Calculated properties

Compound  Symmetry  Case  Theory  Remark  Result  experiment
In4P3As  P3m1  -  PBEsol  doubtful: the gap is so narrow that the bands may be inverted  harmonic average of the effective mass of holes over crystal directions 0.081 m0  -
MgZn4O5  No. 8  -2% biaxial strain in the (100) plane  PBE  -  harmonic average of the effective mass of holes over crystal directions 0.549 m0; strain energy 5.913 meV atom⁻¹; mean in-plane stress σ∥ (positive = tensile) -3.695 GPa  -
Al2ScInN4  No. 160  -  PBE  -  harmonic average of the effective mass of holes over crystal directions 0.695 m0  -
HgZn3Te4  No. 8  -  LDA  -  harmonic average of the effective mass of holes over crystal directions 0.129 m0  -
smithsonite (ZnCO3)  R-3c  +0.5% biaxial strain in the (0001) plane  GLLB-SC  -  harmonic average of the effective mass of holes over crystal directions 2.005 m0  -
LiTaN2  No. 166  -  r2SCAN  -  harmonic average of the effective mass of holes over crystal directions 0.374 m0  -
NaAgTa2O6  No. 146  at 2 GPa  mBJ  doubtful  harmonic average of the effective mass of holes over crystal directions 2.634 m0  -
GeSi3O8  No. 12  +0.75% biaxial strain in the (010) plane  PBE  -  harmonic average of the effective mass of holes over crystal directions 1.342 m0  -
TeMoO6  I4/m  -  PBE  doubtful  harmonic average of the effective mass of holes over crystal directions 1.730 m0  -
Y2Al5BN8  No. 156  at 3 GPa  vdW-DF-C09  -  harmonic average of the effective mass of holes over crystal directions 0.849 m0  -
KBiHf2O6  No. 38  -  PBE  -  harmonic average of the effective mass of holes over crystal directions 1.808 m0  -
Ge3SiO8  No. 10  -  PBE+D3(BJ)  -  harmonic average of the effective mass of holes over crystal directions 1.292 m0  -
Na3LiS4  No. 164  +2.4% biaxial strain in the (0001) plane  LDA  doubtful  harmonic average of the effective mass of holes over crystal directions 1.132 m0  -
In3Al2P2Sb3  No. 44  -  r2SCAN  -  harmonic average of the effective mass of holes over crystal directions 0.121 m0  -
SnBiSbTe4  -  sheet, -3% biaxial strain in its plane  WC  -  harmonic average of the effective mass of holes over crystal directions 0.148 m0; strain energy 14.17 meV atom⁻¹; avg. in-plane σ2D (tension > 0) -3.422 N/m  -
W2MoO9  Cmmm  -  PBE  doubtful: the gap is so narrow that the bands may be inverted  harmonic average of the effective mass of holes over crystal directions 1.909 m0  -
HfZr3O8  No. 121  at 6 GPa  rVV10  doubtful  harmonic average of the effective mass of holes over crystal directions 1.172 m0  -
MgSnO3  No. 155  -  PBEsol  -  harmonic average of the effective mass of holes over crystal directions 2.073 m0  -
MgSn3Zn2O6  No. 6  -  revPBE+D3(BJ)  doubtful  harmonic average of the effective mass of holes over crystal directions 1.469 m0  -
TiO2  No. 227  +1.2% biaxial strain in the (001) plane  PBEsol  doubtful  harmonic average of the effective mass of holes over crystal directions 1.270 m0  unstrained TiO2 (anatase, I41/amd): hole mass = 0.8 m_e
SnC3Si  No. 160  -  LDA  -  harmonic average of the effective mass of holes over crystal directions 0.392 m0  -
Mg2Zn2S3Se  No. 38  +2% biaxial strain in the (100) plane, other dimensions held  PW91  -  harmonic average of the effective mass of holes over crystal directions 0.507 m0  -
Sn2S3Se  P3m1  -  LDA  -  harmonic average of the effective mass of holes over crystal directions 0.592 m0  -
Pb2HfTiO6  No. 123  at 6 GPa  r2SCAN  -  harmonic average of the effective mass of holes over crystal directions 0.448 m0  -
SrCaSb4O12  No. 162  -  PBEsol  -  harmonic average of the effective mass of holes over crystal directions 3.443 m0  -
In4GaAlN6  P3m1  -  LDA  doubtful: the gap is so narrow that the bands may be inverted  harmonic average of the effective mass of holes over crystal directions 0.140 m0  -
Y2ScAlO6  No. 87  -  PBE  doubtful  harmonic average of the effective mass of holes over crystal directions 1.072 m0  -
MgZnO2  No. 156  -  PBE  doubtful  harmonic average of the effective mass of holes over crystal directions 0.756 m0  -
Sn3SiO8  Cmmm  at 10 GPa  PBE  -  harmonic average of the effective mass of holes over crystal directions 1.508 m0  -
ScAsO4  No. 82  on the lattice of ScPO4  r2SCAN  doubtful  harmonic average of the effective mass of holes over crystal directions 3.605 m0  -
SnSrTi2O6  No. 38  -  PBE  -  harmonic average of the effective mass of holes over crystal directions 1.616 m0  -
HfSiO4  P2  +3% shear strain between [001] and [010]  RPBE  doubtful  harmonic average of the effective mass of holes over crystal directions 2.291 m0  -